Computed values

compound; symmetry; system; functional; remark; result
H interstitial in amorphous In-Ga-Zn-O (In:Ga:Zn = 2:2:1); -; realization no. 3 of the 168-atom cell; HSE06 (relaxed in HSE06) + transition-state theory with r2SCAN prefactors; "a learned potential made the glass; the activation energy is too high, to judge by measurements"; "Ea(D) of the defect (q = +1, 100–400 °C) 1.23 eV; log10 D0 (cm²/s), q = +1, 100–400 °C -1.8"
TiN(111), with a full layer of NH in the places of the next N; -; MoO2Cl2 adsorbed, 0.93 nm² cell, gas at 10 Pa; transition-state theory on rev-vdW-DF2//r2SCAN+rVV10; "not checked against measurements; crowded by its periodic images; the adsorbed molecule is an ion"; log10 of the equilibrium fractional coverage by the intact molecule at 250 °C, ignoring reactions -4.1
gas-phase ion-pair formation e⁻ + AsCl2(NHtBu) → AsCl(NHtBu)⁺ + Cl⁻ + e⁻; -; -; ωB97M-V//ωB97X-D3(BJ); not checked against measurements; Eth (thermochemical, 0 K) 6.50 eV
α-Al2O3; -; substitutional Mg impurity at the Al site (Mg(Al)), charge +1, spin 1, about C1 symmetry, nucleus: O with 3 Al at 1.87 to 2.05 Å and 1 Mg at 2.36 Å, with the most spin; DFT-HSE06; -; "¹⁷O isotropic hyperfine coupling constant -25.1 MHz; electron–nuclear dipolar coupling constant T for ¹⁷O (A∥ = A_iso + 2T) -56.6 MHz; CQ(¹⁷O) -12.4 MHz; nuclear quadrupole coupling asymmetry η 0.21; site spin magnetisation (Voronoi-cell integration) 0.728 electrons; s contribution to the site's PAW-sphere spin magnetisation 0.012 electrons"
isolated neutral Ti–Se atom pair; -; lowest-energy spin-unrestricted solution found; scalar-relativistic r2SCAN; -; "mean-square total spin ⟨S²⟩ at a distance of 0.6 Å 0.00; mean-square total spin ⟨S²⟩ at a distance of 0.7 Å 0.00; mean-square total spin ⟨S²⟩ at a distance of 0.8 Å 0.00; mean-square total spin ⟨S²⟩ at a distance of 0.9 Å 0.00; mean-square total spin ⟨S²⟩ at a distance of 1 Å 2.00; mean-square total spin ⟨S²⟩ at a distance of 1.1 Å 6.01"
wurtzite Al0.75Sc0.25N:Zr with 12.5% cation-site substitution and 4.17% of cation sites vacant for charge compensation; -; unstressed, one Al28Sc12Zr6N48 SQS, +P to −P along the lowest unconstrained path located, 48 f.u. switched; r2SCAN+rVV10; not checked against measurements; switching barrier Eb 39.7 meV per formula unit
WN; Pm-3m, cubic; hydrogen trapped by the nitrogen vacancy, N vacancy creation plus H insertion beside 4 W, chemical potentials set by H2 gas and pure nitrogen; PBEsol on rescaled r2SCAN geometries; not checked against measurements; "energy of solution ΔE_sol (ZPE not included) 2.13 eV; ZPE-corrected solution energy (ZPE from r2SCAN) 2.17 eV"
gaseous InCl2(dmp); -; name: dichloro(3-dimethylaminopropyl)indium; ωB97M-V//ωB97X-D3(BJ); -; "indium 5s content of the orbital containing the added electron in the relaxed negative ion 32 %; indium 5p content of the orbital containing the added electron in the relaxed negative ion 30 %; chlorine 3p content of the orbital containing the added electron in the relaxed negative ion 15 %; carbon 2p content of the orbital containing the added electron in the relaxed negative ion 10 %; excess-electron orbital weight outside the occupied free-atom shells (relaxed anion) 7 %; √⟨r²⟩ of the excess-electron orbital at the anion's equilibrium structure 2.2 Å"